r²SCAN with semicore states predicts that a Zn atom (bonded to 4 O at 1.94 to 2.16 Å) in low-density non-crystalline InGaZnO₄ (mass density 5.53 g/cm³) (pristine structure from quench run 4) (remark: such values missed their lab check; a learned potential made the glass) has an electric quadrupole interaction constant C_Q(⁶⁷Zn) of -22.7 MHz. HSE06 on r²SCAN geometries predicts that a Zn atom (bonded to 4 O; 2.54 Å from the defect) at an O vacancy (charge +2; the missing O was bonded to 1 In and 3 Zn; nearest metals Zn at 2.0 Å, In at 2.3 Å, Zn at 2.4 Å, Zn at 2.5 Å and In at 3.6 Å) in a-InGaZnO (In:Ga:Zn = 5:1:6) (remark: such values missed their lab check; a learned potential made the glass) has an electric quadrupole interaction constant C_Q(⁶⁷Zn) of 28.0 MHz. DFT-r2SCAN predicts that a Zn atom (bonded to 4 O; 3.50 Å from the defect) at an O vacancy (charge +2; the missing O was bonded to 3 In and 1 Zn; nearest metals In at 2.1 Å, In at 2.2 Å, Zn at 2.4 Å, In at 2.8 Å and Zn at 3.5 Å) in a-InGaZnO (In:Ga:Zn = 1:1:2) (remark: such values missed their lab check; a learned potential made the glass; includes a lasting rearrangement of the glass) has an electric quadrupole interaction constant C_Q(⁶⁷Zn) of -27.8 MHz and a quadrupolar asymmetry parameter ηQ of 0.79. HSE06 on r²SCAN geometries gives a Zn atom (bonded to 4 O at 1.86 to 2.05 Å) in a-InGaZnO (In:Ga:Zn = 4:2:3) (pristine structure from quench run 4) (remark: such values missed their lab check; a learned potential made the glass) an electric quadrupole interaction constant C_Q(⁶⁷Zn) of -25.3 MHz. HSE06 on r²SCAN geometries gives a Zn atom (bonded to 4 O; 2.86 Å from the defect) at an O vacancy (charge 0; the missing O was bonded to 3 In and 1 Zn; nearest metals In at 2.0 Å, In at 2.0 Å, In at 2.7 Å, Zn at 2.7 Å and Zn at 2.9 Å) in amorphous In-Zn oxide (In:Zn = 1:3) (remark: such values missed their lab check; a learned potential made the glass; it may ionize in a larger cell; the sign means little, as η is near 1) an electric quadrupole interaction constant C_Q(⁶⁷Zn) of -17.8 MHz. LAK on r²SCAN geometries gives a Zn atom (bonded to 4 O; 2.92 Å from the defect) at an O vacancy (charge +2; the missing O was bonded to 1 Ga and 2 Zn; nearest metals Ga at 2.3 Å, Zn at 2.9 Å, Ga at 2.9 Å, Zn at 2.9 Å and Ga at 3.3 Å) in amorphous gallium zinc oxide with an atomic Ga:Zn ratio of 5:1 (remark: such values missed their lab check; a learned potential made the glass; the sign means little, as η is near 1) an electric quadrupole interaction constant C_Q(⁶⁷Zn) of -23.4 MHz. DFT-r2SCAN predicts that a Zn atom (bonded to 4 O at 1.90 to 2.21 Å) in amorphous gallium zinc oxide with an atomic Ga:Zn ratio of 1:2 (pristine structure from quench run 2) (remark: such values missed their lab check; a learned potential made the glass) has an electric quadrupole interaction constant C_Q(⁶⁷Zn) of 26.8 MHz and a quadrupolar asymmetry parameter ηQ of 0.76.